* the reaction Ir(MeCp)(cod)* → Ir(cyclo[C(CH2)CHCHCHCH])(cod)* + H* on Ir(111) precovered with 3.7 NH per nm², 1.61 nm² cell, cod: 1,5-cyclooctadiene: rev-vdW-DF2 (remark: the layer has a lower arrangement that the search missed; the search may have missed a lower arrangement of the layer) C-H distance in the transition state (breaking bond) 1.54 Å, magnitude of the transition state's imaginary frequency (rigid slab) 758 cm-1, net Bader charge on the adsorbate in the transition state -0.02 e, zero-point correction to the forward barrier -0.16 eV
* *CH3CH2OH → *CH2CH2OH + *H on CH2CHCH2*-precovered Ru(0001), 2.9 CH2CHCH2* nm⁻², simulation cell of 1.02 nm² in the surface plane: rev-vdW-DF2 C-H distance in the transition state (breaking bond) 1.50 Å, magnitude of the transition state's imaginary frequency (rigid slab) 951 cm-1, net Bader charge on the adsorbate in the transition state -0.16 e, zero-point correction to the forward barrier -0.14 eV